Computed values

crystal	symmetry	case	theory	remark	result
hafnium dioxide	Pca2$_{1}$	Mg incorporated on the Hf sublattice (Mg$_{Hf}$), charge -1, spin 1/2, about C1 symmetry, nucleus: O with 2 Hf at 1.99 to 2.07 Å and 1 Mg at 2.15 Å, 2.67 Å from the atom with the most spin	DD-PBE0 on HSE06 geometries	this charge is never the stable one; the electron may be partly the host's own	¹⁷O hyperfine coupling (A$_{xx}$ + A$_{yy}$ + A$_{zz}$)/3 -5.99 MHz; anisotropic ¹⁷O hyperfine coupling constant b (A∥ = a + 2b) -7.16 MHz; ¹⁷O quadrupole coupling constant -0.99 MHz; site spin magnetisation (Voronoi-cell integration) 0.040 electrons
alpha-cristobalite SiO$_{2}$ (101) surface carrying 4.9 × 10¹⁴ single silanols/cm²	-	band of the Si-O stretch of OH bonded to Si (mixed with the motion of the slab's own bonds; the higher in wavenumber of 2 such; 2 modes per cell) at the reacting site after the step O-SiMe3* + SiH2Cl2 → O-SiH2Cl* + SiMe3Cl (earlier: SiMe3(NMe2) binds at O-H and loses NMe2 as HNMe2), 1.6 nm² cell	r²SCAN+rVV10	the product may have lower forms	average length of the stretching bonds 1.626 Å; longitudinal Cartesian force constant between the bonded atoms 27.1 eV/Å²; proportion of the band due to the named motion 64 %
polar Pca2₁ ZrO$_{2}$ with cation-site Al and anion-site Cl fractions of 6.25% and 3.12% respectively	-	stress-free, one quasi-random Zr30Al2O62Cl2 cell, single domain, axis 1 the long one and 3 along the polarization as counted from fluorite	DFT (PBEsol)	not checked against measurements; uncertain, as one strain is very soft	d$_{33}$ -2.9 pm/V; d$_{31}$ -6.7 pm/V; d$_{32}$ -3.6 pm/V; d$_{15}$ -7.4 pm/V; d$_{24}$ 7.9 pm/V
bare GaN(10-10)	-	Cl atom (bonded to Al, and to Ga of the surface) of intact adsorbed AlMe2Cl, coverage 1.01 per nm²	r²SCAN ΔSCF on r²SCAN+rVV10 geometries	not checked against measurements; at best metastable, as a reacted form is lower	Cl 2p3/2 chemical shift referenced to Cl bonded to Al in gas-phase DMAC (dimethylaluminum chloride) -0.97 eV; initial-state part of the Cl 2p3/2 shift (relative to Cl bonded to Al in gaseous AlMe2Cl) 0.85 eV; final-state (screening) part of the Cl 2p3/2 shift (relative to Cl bonded to Al in gaseous AlMe2Cl) -1.82 eV